Calculations on the aqueous cleavage of the Si-N bond of Si(NH2)3-NHSi(CH3)3 (a cluster model of SiCN) by water (helped by H3PO4) (3 further explicit waters, etchant at 1 mol/L, associative path) with r²SCAN-D4/SMD//B3LYP-D4 (remark: this method missed its lab check; in ωB97M-V/SMD it lies below a neighboring minimum, so is no barrier from that side) yield a Gibbs energy of the third transition state relative to the separated reactants (H transfer, 25 °C) of -74.1 kJ/mol.